DFT results

| compound | space group | case | functional | remark | result |
|---|---|---|---|---|---|
| AbA BcB AbA polytype of 3-layer WS2 | - | site order bottom to top, uppercase = anion, E_ext = D/ε0 along +z (up), fixed ions, ΔV = V_vac(top) − V_vac(bottom), bare E_ext drop excluded | DFT (LDA) | not checked against measurements | electrostatic potential step at -2 V/nm -3104.9 mV; electrostatic potential step at -1 V/nm -1552.4 mV; electrostatic potential step at -0.4 V/nm -621.0 mV; electrostatic potential step at 0 V/nm 0.0 mV; electrostatic potential step at 0.4 V/nm 621.0 mV; electrostatic potential step at 1 V/nm 1552.4 mV |
| reaction Ru(CH3)(Cp)* → Ru(Cp)* + CH3* on Ru(0001) | - | - | r2SCAN+rVV10//rev-vdW-DF2 | this method puts whole depositions too far uphill | reaction energy (each species adsorbed separately) -0.51 eV |
| reaction of HO2⁻ with Si(OH)F-Si in aqueous solution (Si-Si bond oxidation, (100)-like edge of a Si10 cage cluster capped with H) | - | 3 extra explicit H2O, [etchant] = 1 M, multistep oxidation pathway | LC-ωPBE-D3(BJ)/SMD//B3LYP-D4 | this method missed its lab check; the change with temperature is unreliable; rough, as its top isn't a saddle | log10 of the Eyring rate per bond in s⁻¹ (80 °C, 1 mol/L of etchant) 7.0 |
| a-InGaZnO4 at a low density of 5.53 g/cm³ | - | O atom (bonded to 3 Ga; 3.52 Å from the defect) at interstitial H (charge -1; as a hydroxyl; nearest metals Ga at 2.4 Å, Ga at 2.5 Å, Zn at 2.5 Å, Zn at 2.7 Å and In at 2.9 Å) | DFT-r2SCAN | not checked against measurements; a learned potential made the glass; metals trap two of the electrons, and in HSE06 such forms are almost never as stable as charge +1; includes a lasting rearrangement of the glass; without the cell's charged background, about 0.2 eV higher per unit of positive charge; with the core hole its sign may differ | initial-state O 1s binding-energy shift (relative to its element's mean in the defect-free film) 0.23 eV; initial-state O 1s binding-energy shift (relative to the same atom without the defect) -0.20 eV |
| atomic F adsorbed on α-cristobalite SiO2(101) with 4.9 single silanols per nm² | - | surface concentration 0.61E14 cm-2 | r2SCAN+rVV10 | at best metastable, as a reacted form is lower in r2SCAN+rVV10; a bond of the surface opens | deformation energy of the surface 6.08 eV; interaction energy of the deformed adsorbate and surface -7.23 eV; nonlocal dispersion term of the adsorption energy -0.06 eV; zero-point energy change on adsorption 0.07 eV; highest harmonic wavenumber of the adsorbate 910 cm-1 |
| stack of two identically oriented WSi2N4 monolayers in the AbBcBbA BcCaCcB arrangement | - | anions in capital letters, lowest plane first, electric field D/ε0 applied along the stacking axis, positive bottom to top, atoms not allowed to move | rev-vdW-DF2 | not checked against measurements | out-of-plane electronic polarizability per area over ε0 (slope of the potential step against the field) 15.60 Å |
| gas-phase dissociative electron attachment e⁻ + Si(vinyl)Cl3 → SiCl3⁻ + C2H3 | - | - | B2GP-PLYP-D3(BJ)//ωB97X-D3(BJ) | not checked against measurements | thermochemical threshold energy at 0 K 1.43 eV |
| the reaction MoOF4(g) + 2 Al(CH3)3(g) → Mo(s) + 2 Al(CH3)F2(g) + CO(g) + 3 CH4(g) | - | - | rev-vdW-DF2 | this method missed its lab check, putting depositions too far uphill | electronic reaction energy -4.12 eV; reaction free energy with each gas at 1 bar (200 °C) -5.79 eV; reaction free energy with each gas at 1 bar (300 °C) -6.13 eV; reaction free energy with each gas at 1 bar (400 °C) -6.46 eV |
| monoclinic HfO2 | P21/c | H on O's site, on the 4e site with 3 Hf + 1 O neighbours at a mean 2.19 Å | DD-RSH-CAM | - | distance from the H atom to its nearest neighbour, Hf (charge +1) 2.10 Å; displacement of the H atom from the lattice site (charge +1) 0.06 Å; distance from the H atom to its nearest neighbour, Hf (charge 0) 2.08 Å; displacement of the H atom from the lattice site (charge 0) 0.13 Å; distance from the H atom to its nearest neighbour, Hf (charge -1) 2.01 Å; displacement of the H atom from the lattice site (charge -1) 0.55 Å |
| gas-phase protolysis Si(CH3)3(N(CH3)2) + CH3OH → Si(CH3)2(N(CH3)2)(OCH3) + CH4 | - | - | ωB97X-D3(BJ) | - | activation entropy at 298 K and 1 bar (from separated reactants, singlet path) -181.1 J/(mol K); zero-point contribution to the activation enthalpy (from separated reactants, singlet path) -2.0 kJ/mol |
| interstitial N in a stack of amorphous Al2O3 between TaN(001) electrodes with 4.8 extra O per nm² | - | 8.0×10¹³ defects/cm² in the electrode's outermost atomic layer at interface 1 | LAK | one site in one model; another form of the defect shifts it differently; only its sign was checked against measurements | shift of the electron barrier (positive if the effective work function rises) 0.18 eV |
| near-interface oxygen vacancy in a-HfO2/a-InGa3Zn2O8 | - | with the Fermi level at the a-InGa3Zn2O8 VBM and O2 molecules as reference state, 2.0 Å into a-HfO2 from interface 2, 3 hafnium neighbors | HISS | one site in one model; a charge may be bound only by the small cell; not checked against measurements | formation energy (charge 0) 6.74 eV |
| amorphous In-Ga-Zn oxide (In:Ga:Zn = 1:1:4) | - | Zn atom (bonded to 4 O; 3.30 Å from the defect) at an O vacancy (charge 0; the missing O was bonded to 4 Zn; nearest metals Zn at 1.5 Å, Zn at 1.8 Å, Zn at 1.9 Å, Zn at 2.8 Å and Zn at 3.3 Å) | DFT-r2SCAN | not checked against measurements; a learned potential made the glass; with the core hole its sign may differ | initial-state Zn 1s binding-energy shift (relative to its element's mean in the defect-free film) 0.03 eV; initial-state Zn 1s binding-energy shift (relative to the same atom without the defect) -0.38 eV |
| Rh2Si | Pnma | (012) surface, outer planes as cut: Si/Rh/Rh/Rh2 at depths of 0.0/0.2/0.3/0.9 Å, axes: 5.5 × 3.9 × 7.4 Å | rev-vdW-DF2 | not checked against measurements | work function 5.00 eV |
| HfGa2 | I41/amd | r2SCAN structure | r2SCAN+SOC | - | ballistic conductance per area (across the (001) plane) 0.305 ×10¹⁵ S/m²; ballistic conductance per area (across the (100) plane) 0.432 ×10¹⁵ S/m²; ballistic conductance per area (across the (110) plane) 0.444 ×10¹⁵ S/m²; ballistic conductance per area (across the (101) plane) 0.429 ×10¹⁵ S/m²; ballistic conductance per area (across the (111) plane) 0.443 ×10¹⁵ S/m² |
| Si4O5N2 in non-crystalline form | - | one H2 molecule, lowest-energy site in one cell, centered 3.17 Å from the nearest atom of the pristine glass, shortest contact H–O 2.89 Å | PBE0-D3(BJ) on r2SCAN+rVV10 geometries | not checked against measurements; a learned potential made the glass | solution energy (from the free gas, negative if bound) -0.17 eV |
| gaseous SiMe3 | - | name: trimethylsilyl radical | ωB97X-D3(BJ) | - | zero-point energy 3.002 eV |
| the aqueous oxidation of the Ge-H bond of GeF3-H by HO2⁻ | - | 3 further explicit waters, etchant at 1 mol/L, multistep oxidation | ωB97M-V/SMD//B3LYP-D4 | this method missed its lab check | Gibbs energy of the reactant complex relative to the separated reactants (25 °C) 31.9 kJ/mol; Gibbs energy of the first intermediate relative to the separated reactants (adduct, 25 °C) -3.3 kJ/mol; Gibbs energy of the second transition state relative to the separated reactants (4 H transfers, 25 °C) 13.2 kJ/mol; Gibbs energy of the second intermediate relative to the separated reactants (adduct, 25 °C) -63.8 kJ/mol; Gibbs energy of the third transition state relative to the separated reactants (Ge-O forms, 25 °C) -52.9 kJ/mol; Gibbs energy of the third intermediate relative to the separated reactants (adduct, 25 °C) -56.4 kJ/mol |
| outward diffusion of N at the ferromagnetic Co(0001) surface | - | 2.1 N atoms/nm², from its most stable site up to 2.15 Å deep to that on the surface | r2SCAN+rVV10 on rescaled rev-vdW-DF2 geometries | - | overall barrier (without zero-point energy) 0.69 eV |
| amorphous In-Ga-Zn oxide (In:Ga:Zn = 2:2:1) | - | In atom (bonded to 5 O; to 4 O without the defect; 2.96 Å from the defect) at interstitial H (charge -1; as a hydroxyl; nearest metals Zn at 2.6 Å, In at 2.7 Å, In at 2.8 Å, In at 3.0 Å and Ga at 3.2 Å) | DFT-r2SCAN | such values missed their lab check, which had only other elements; a learned potential made the glass; metals trap two of the electrons, and in HSE06 such forms are almost never as stable as charge +1; includes a lasting rearrangement of the glass | quadrupole coupling C_Q of ¹¹⁵In -152 MHz; field-gradient asymmetry η 0.63 |
| gas-phase dissociation SnCp → Sn + Cp | - | - | ωB97M-V//ωB97X-D3(BJ) | not checked against measurements; an atom's spin-orbit lowering may be too small | bond dissociation energy at 0 K 2.32 eV |
| amorphous W50Si20N30 with one added W atom | - | geometry-optimized from the largest cavities, site average | DFT-r2SCAN | a learned potential made the glass | Bader charge of W (at the easiest hop's saddle) 0.70 e; Bader volume of W (at the easiest hop's saddle) 15.0 Å³; magnetic moment of W (at the easiest hop's saddle) 0.0 μB; distance from W to its nearest atom (at the easiest hop's saddle) 2.14 Å |
| Fe + Bi system (two neutral atoms in free space) | - | lowest state identified, spin-unrestricted SCF | scalar-relativistic r2SCAN | - | expectation value of S² (2.4 Å apart) 8.87 |
| cubic zirconium monocarbide | Fm-3m, No. 225 | mode I cleavage on (111), cleaved along a stepped path, lateral cell parameters 6.66 Å, 6.66 Å and 60° | RPBE on rescaled r2SCAN geometries | not checked against measurements; may depend on the slab's thickness | relaxed work of separation (both faces together, for the lowest structure found in r2SCAN) 4.81 J/m² |